First-principles data

rev-vdW-DF2 run on aminated monoclinic HfO2(001), with 3.8 bridging NH2 and 3.8 bridging OH per nm², band of the bend of OH bonded to two Hf (the lower in wavenumber of 2 such; 3 modes per cell) at the reacting site before the step N-H* + HfCl4 → N-HfCl3* + HCl, 1.1 nm² cell (remark: such values missed their lab check in r2SCAN+rVV10) finished: harmonic freq. (intensity-weighted avg.) = 843 cm-1
rev-vdW-DF2 run on Si(100)-(2×1), with one OH and one H on each dimer, and every OH on the same side of the row, band of the Si-O stretch of O bonded to Mo and Si (mixed with the Mo-O stretch of O bonded to Mo and Si; one mode per cell) at the reacting site after the step O-H* + MoO2Cl2 → O-MoO2Cl* + HCl, 1.2 nm² cell (remark: the product may have lower forms) finished: harmonic frequency = 841 cm-1
PBEsol run on bare Rh(111), band of the C-C stretch of CH bonded to two C and Co (mixed with the bend of CH bonded to two C and Co; the higher in wavenumber of 2 such; 2 modes per cell) at the reacting site after the step CoCp(CO)2 → Co(C5H5)(CO)* + CO*, 1.0 nm² cell (remark: such values missed their lab check in r2SCAN+rVV10; the product may have lower forms) finished: harmonic freq. (intensity-weighted avg.) = 1349 cm-1
RPBE at r2SCAN's lattice run on 4H-SiC, pair made of a F interstitial and a Mg-for-Si substitution, 4H polytype, charge +1, C1 but nearly Cs symmetry, local vibrational mode: the highest of 5, mostly of atoms other than the defect's F and Mg, in a phonon gap (remark: its lab check passed, but had no case like this; the ground state's spin is unsure) finished: harmonic vibrational frequency = 686 cm-1
PBEsol run on a-SiO2 terminated by OH at an areal density of 4.1 nm⁻², band of the antisymmetric deformation of CH3 bonded to N (2 modes per cell) at the reacting site after the step (O)2Hf(NEtMe)2* + H2O → (O)2Hf(NEtMe)(OH)* + HNEtMe (earlier: Hf(NEtMe)4 binds at O-H and loses NEtMe as HNEtMe, then the grafted group loses NEtMe as HNEtMe to another O-H), slab model with a cell area of 1.5 nm² (remark: such values missed their lab check in r2SCAN+rVV10; one small patch, and a learned potential made the glass; the product may have lower forms) finished: harmonic freq. (intensity-weighted avg.) = 1418 cm-1
r2SCAN+rVV10 run on saturated AlN(10-10) with one Al–OH bond per topmost Al and one N–H bond per topmost N, band of the N-H stretch of weakly hydrogen-bonded NH bonded to three Al (the lower in wavenumber of 2 such; one mode per cell) at the reacting site after the step O-H* + MoO2Cl2 → O-MoO2Cl* + HCl, slab model with a cell area of 0.9 nm² (remark: the product may have lower forms) finished: harmonic frequency = 3339 cm-1, harmonic wavenumber with deuterium substituted for hydrogen = 2437 cm-1
r2SCAN run on diamond-cubic Ge in Fd-3m, pair made of a N substitutional and a C substitutional, at the measured lattice, charge -1, C3v symmetry, local vibrational mode: the highest of 3, 2-fold degenerate (remark: a nearby empty level may soften the modes too much; the cell may be too small) finished: harmonic vibrational frequency = 667 cm-1, harmonic frequency calculated in the 64-atom host supercell with one k-point = 699 cm-1, harmonic vibrational wavenumber after ¹²C → ¹³C isotopic substitution of the defect's C = 642 cm-1
r2SCAN+rVV10 run on a-InGaZnO4 terminated by OH at an areal density of 6.9 nm⁻², band of the bend of OH bonded to Al, Ga and In (the higher in wavenumber of 2 such; one mode per cell) at the reacting site after the step O-H* + O-AlMe2* → (O)2AlMe* + CH4 (earlier: AlMe3 monomer binds at O-H and loses Me as CH4), slab model with a cell area of 1.2 nm² (remark: such values missed their lab check in r2SCAN+rVV10; one small patch, and a learned potential made the glass; noisy force constants; the product may have lower forms) finished: harmonic frequency = 1161 cm-1, harmonic wavenumber with deuterium substituted for hydrogen = 851 cm-1
r2SCAN+rVV10 run on β-phase Si3N4 (0001) surface with areal densities of 6.0 NH2/nm² and 6.0 NH/nm², loss peak (mostly the N-H stretch of hydrogen-bonded NH2 bonded to Hf and Si; the lower in wavenumber of 2 such) in the infrared difference spectrum (after less before, reacting groups only, field normal to the surface, 20 cm-1 line width) of the step N-HfCl2(NH2)* + NH3 → N-HfCl(NH2)2* + HCl (earlier: HfCl4 binds at N-H and loses Cl as HCl, then NH3 replaces the grafted group's Cl with NH2, releasing HCl), slab model with a cell area of 1.5 nm² (remark: such values missed their lab check in r2SCAN+rVV10; the product may have lower forms) finished: harmonic frequency = 3196 cm-1
PBEsol at r2SCAN's lattice run on wurtzite GaN, pair made of a Mn-for-Ga substitution and a Be-for-Ga substitution, charge +1, Cs symmetry, local vibrational mode: the 2nd highest of 3 found about its light atoms, in a phonon gap (remark: its lab check passed, but had no case like this) finished: harmonic vibrational frequency = 448 cm-1
PBEsol run on pristine Ru(0001), band of the antisymmetric W-C stretch of C bonded to O and W (one mode per cell) at the reacting site after the step W(CO)6 → W(CO)5* + CO*, slab model with a cell area of 1.0 nm² (remark: such values missed their lab check in r2SCAN+rVV10; the product may have lower forms) finished: harmonic frequency = 420 cm-1
PBEsol at r2SCAN's lattice run on zinc blende GaAs, pair made of a C-for-As substitution and an As-on-Ga antisite, charge 0, C3v symmetry, local vibrational mode: the 2nd highest of 2 finished: harmonic frequency calculated in the 64-atom host supercell with one k-point = 450 cm-1
RPBE at r2SCAN's lattice run on α-SnO, pair made of a H interstitial and a H interstitial, charge +2, C1 symmetry, local vibrational mode: the 2nd highest of 6, mainly a stretch of O-H (remark: the structure may be metastable in r2SCAN) finished: harmonic vibrational frequency = 3224 cm-1
r2SCAN run on rhombohedral LaAlO3 in R-3c, Mg on Al's site next to N on O's site, charge +2, C1 symmetry, further mode above the host's phonon bands: the 2nd highest of 3, largest on an O with 2 Al and 3 La as neighbours finished: harmonic vibrational frequency = 850 cm-1
r2SCAN run on cubic In2O3, pair made of a Ti-for-In substitution and a N-for-O substitution, charge +3, C1 symmetry, further mode above the host's phonon bands: the highest of 2, largest on an O with 4 In as neighbours finished: harmonic vibrational frequency = 648 cm-1
HSE06 at r2SCAN's lattice run on zinc blende InP, pair made of a H interstitial and a B-for-In substitution, charge -1, C3v symmetry, local vibrational mode: the highest of 7 found about its light atoms, mainly a stretch of B-H (remark: the defect has a further local mode, which wasn't calculated) finished: harmonic frequency calculated in the 64-atom host supercell with one k-point = 2412 cm-1